First-principles data

Task: estimate the r²SCAN+rVV10 result for SrHgCl6 [P-1].
Answer: hole mass 10° off the c-axis 0.70 m₀, m*_h (18° off [110]) 2.7 m₀ and m*_h (20° off [1−10]) 9.6 m₀

Q: What does r²SCAN+rVV10 give for C3H9Li2NO7S [P-1]?
A: The O–H nearest-neighbor distance is 0.97 Å, the N–H nearest-neighbor distance is 1.03 Å, the C–H nearest-neighbor distance is 1.09 Å, the C–O nearest-neighbor distance is 1.26 Å, the O–S nearest-neighbor distance is 1.46 Å and the Li–O nearest-neighbor distance is 1.88 Å.